First-principles data

Calculations on MoCl5 adsorbed on a full inhibitor layer of methanesulfonic acid (bound by MeSO3H → CH3SO3* + ½ H2; 6.1 per nm²) on pristine W(110) (1.48 nm² cell) with transition-state theory on r2SCAN+rVV10 (remark: not checked against measurements; each molecule is taken to wait as the bound ion; the adsorbed precursor is ionized, so this holds only at about one per cell; with estimated vibrations) yield an activation energy of non-dissociative desorption at 400 °C (Arrhenius) of 1.87 eV, a log10 of the frequency factor for molecular desorption in s⁻¹ at 400 °C of 16.8, a log10 of the rate constant for non-dissociative desorption in s⁻¹ at 250 °C of -1.2, a log10 of the rate constant for non-dissociative desorption in s⁻¹ at 400 °C of 2.9 and a log10 of the rate constant for non-dissociative desorption in s⁻¹ at 550 °C of 5.4.

Calculations on ZrCl4 adsorbed on a full inhibitor layer of (dimethylamino)trimethylsilane (bound by SiMe3(NMe2) + H* → SiC3H9* + C2H7N; 2.8 per nm²) on a-SiO$_{2}$ with an OH site density of 4.1 sites/nm² (1.45 nm² cell) with transition-state theory on ωB97M-V//r2SCAN+rVV10 (remark: not checked against measurements; one patch of a glass that a learned potential made; the slab has a lower form; with estimated vibrations) yield an activation energy of non-dissociative desorption at 250 °C (Arrhenius) of 0.53 eV, a log10 of the rate constant for non-dissociative desorption in s⁻¹ at 150 °C of 10.0, a log10 of the rate constant for non-dissociative desorption in s⁻¹ at 250 °C of 11.2 and a log10 of the rate constant for non-dissociative desorption in s⁻¹ at 350 °C of 12.0.

Calculations on bis(ethylcyclopentadienyl)ruthenium adsorbed on a full inhibitor layer of N,N-dimethylaniline (bound by PhNMe2 → C8H10N* + ½ H2; 1.9 per nm²) on pristine Ru(0001) (1.57 nm² cell) with transition-state theory on optB88-vdW//r2SCAN+rVV10 (remark: not checked against measurements; with estimated vibrations) yield an activation energy of non-dissociative desorption at 250 °C (Arrhenius) of 0.87 eV, a log10 of the rate constant for non-dissociative desorption in s⁻¹ at 150 °C of 7.9, a log10 of the rate constant for non-dissociative desorption in s⁻¹ at 250 °C of 9.9 and a log10 of the rate constant for non-dissociative desorption in s⁻¹ at 350 °C of 11.2.

Calculations on (cyclopentadienyl)tris(dimethylamido)hafnium adsorbed on a full inhibitor layer of benzenethiol (bound by PhSH + NH2* → C6H5S* + NH3; 3.4 per nm²), less one molecule per cell, on amorphous Si3N4 with 4.3 NH2 and 4.3 NH per nm² (1.16 nm² cell) with transition-state theory on ωB97M-V//r2SCAN+rVV10 (remark: not checked against measurements; one patch of a glass that a learned potential made; the slab has a lower form; with estimated vibrations) yield an activation energy of non-dissociative desorption at 250 °C (Arrhenius) of 0.88 eV, a log10 of the rate constant for non-dissociative desorption in s⁻¹ at 150 °C of 8.7, a log10 of the rate constant for non-dissociative desorption in s⁻¹ at 250 °C of 10.7 and a log10 of the rate constant for non-dissociative desorption in s⁻¹ at 350 °C of 12.0.

Calculations on (cyclopentadienyl)tris(dimethylamido)hafnium adsorbed on a full inhibitor layer of 2,2,6,6-tetramethyl-3,5-heptanedione (enol) (bound by Hthd + OH* → C11H19O2* + H2O; 1.7 per nm²) on amorphous HfO2 with 6.7 OH per nm² (1.19 nm² cell) with transition-state theory on ωB97M-V//r2SCAN+rVV10 (remark: not checked against measurements; one patch of a glass that a learned potential made; with estimated vibrations) yield an activation energy of non-dissociative desorption at 250 °C (Arrhenius) of 0.78 eV, a log10 of the rate constant for non-dissociative desorption in s⁻¹ at 150 °C of 9.9, a log10 of the rate constant for non-dissociative desorption in s⁻¹ at 250 °C of 11.6 and a log10 of the rate constant for non-dissociative desorption in s⁻¹ at 350 °C of 12.8.

With transition-state theory on rev-vdW-DF2//r2SCAN+rVV10, we obtain for WCl5 adsorbed on a-Al$_{2}$O$_{3}$ with an OH site density of 7.2 sites/nm² (1.11 nm² cell) (remark: not checked against measurements; includes a surface proton's move; one patch of a glass that a learned potential made; the adsorbed molecule has a nearly broken bond; the slab has a lower form) an activation energy of non-dissociative desorption at 250 °C (Arrhenius) of 1.85 eV, a log10 of the rate constant for non-dissociative desorption in s⁻¹ at 150 °C of -3.1, a log10 of the rate constant for non-dissociative desorption in s⁻¹ at 250 °C of 1.1, a log10 of the rate constant for non-dissociative desorption in s⁻¹ at 350 °C of 3.9 and a log10 of the rate constant for non-dissociative desorption in s⁻¹ at 450 °C of 6.0.

With transition-state theory on optB88-vdW//r2SCAN+rVV10, we obtain for MoO2Cl2 adsorbed on a full inhibitor layer of thiophene (bound by thiophene → C4H3S* + ½ H2; 3.9 per nm²), less one molecule per cell, on bare TiN(100) (1.78 nm² cell) (remark: not checked against measurements; its electronic state is in doubt; with estimated vibrations) an activation energy of non-dissociative desorption at 400 °C (Arrhenius) of 3.86 eV, a log10 of the rate constant for non-dissociative desorption in s⁻¹ at 250 °C of -18.1, a log10 of the rate constant for non-dissociative desorption in s⁻¹ at 400 °C of -9.8 and a log10 of the rate constant for non-dissociative desorption in s⁻¹ at 550 °C of -4.6.